Within PBEsol, the band of the wag of H bonded to B and Ru (the higher in wavenumber of 2 such; one mode per cell) at the reacting site after the step BH3 → BH2* + H* on bare Ru(0001) surface (in-plane cell area of 1.0 nm²) (remark: not checked against measurements; the product may have lower forms) is found to have an absolute IR intensity A per cell (E-field perpendicular to the surface) of 0.2 km/mol.
The band of the O-H stretch of OH bonded to Hf and Zn (one mode per cell) at the reacting site after the step Hf-O-H* + ZnEt2 → Hf-O-ZnEt* + C2H6 (earlier: HfCl4 binds at O-H and loses Cl as HCl, then H2O replaces the grafted group's Cl with OH, releasing HCl (three times)) on OH-terminated α-cristobalite SiO$_2$(101) with 4.9 single Si-OH groups per nm² (in-plane cell area of 1.6 nm²) was studied in PBEsol (remark: not checked against measurements; another conformer than in r2SCAN+rVV10; the product may have lower forms; rough, from few k-points), where its IR intensity per cell summed over both in-plane directions equals 52 km/mol.
The band of the bend of OH bonded to Ti (mixed with the torsion of OH bonded to Ti; the highest in wavenumber of 4 such; 2 modes per cell) on hydroxylated anatase TiO$_2$(001) surface (4.7 terminal OH/nm²) (in-plane cell area of 1.3 nm²) was studied in PBEsol (remark: not checked against measurements; the real surface's full reconstruction is left out), where its absolute IR intensity A per cell (E-field perpendicular to the surface) equals 67 km/mol.
Within r2SCAN+rVV10, the band of the bend of NH bonded to three Ga (the higher in wavenumber of 2 such; one mode per cell) at the reacting site before the step N-H* + HfCl4 → N-HfCl3* + HCl on NH$_2$/H-terminated GaN(10-10) (one NH$_2$ on each surface Ga, one H on each surface N) (in-plane cell area of 1.0 nm²) (remark: not checked against measurements) is found to have an absolute IR intensity A per cell (E-field perpendicular to the surface) of 0.0 km/mol.
The band of the rock of CH3 bonded to N (the 2nd highest in wavenumber of 3 such; 3 modes per cell) at the reacting site after the step O-H* + Hf(NMe2)4 → O-Hf(NMe2)3* + HNMe2 on Si$_{0.5}$Ge$_{0.5}$(100) with OH on the Si atom and H on the Ge atom of every dimer, alternating sides along the row (in-plane cell area of 1.2 nm²) was studied in PBEsol (remark: not checked against measurements; one random arrangement of the alloy; the product may have lower forms; rough, from few k-points), where its IR intensity per cell summed over both in-plane directions equals 11 km/mol.
Within PBEsol, the band of the wag of NH2 bonded to Hf and Si (the 3rd highest in wavenumber of 3 such; one mode per cell) at the reacting site before the step N-H* + N-HfCl3* → (N)2HfCl2* + HCl (earlier: HfCl4 binds at N-H and loses Cl as HCl) on β-Si$_3$N$_4$(0001) with 6.0 NH$_2$/nm² and 6.0 NH/nm² (in-plane cell area of 1.5 nm²) (remark: not checked against measurements; less sure, as it couples to atoms that were held) is found to have an absolute IR intensity A per cell (E-field perpendicular to the surface) of 16 km/mol.
Within rev-vdW-DF2, the band of the symmetric C-H stretch of CH3 bonded to C (one mode per cell) at the reacting site after the step O-SiMe3* + ZnEt2 → O-ZnEt* + SiMe3Et (earlier: SiMe3(NMe2) binds at O-H and loses NMe2 as HNMe2) on hydroxylated α-Al$_2$O$_3$(0001) (15.3 bridging OH/nm²) (in-plane cell area of 1.4 nm²) (remark: not checked against measurements; the product may have lower forms) is found to have an absolute IR intensity A per cell (E-field perpendicular to the surface) of 1.8 km/mol.
The band of the bend of CH bonded to two C and Pt (mixed with the C-C stretch of CH bonded to two C and Pt; the 2nd highest in wavenumber of 4 such; one mode per cell) at the reacting site after the step Pt(MeCp)Me3 → C9H15Pt* + H* (Pt(MeCp)Me3 dissociates at a C-H bond of the ring's methyl) on bare Ir(111) surface (in-plane cell area of 1.0 nm²) was studied in PBEsol (remark: not checked against measurements; the product may have lower forms), where its absolute IR intensity A per cell (E-field perpendicular to the surface) equals 0.1 km/mol.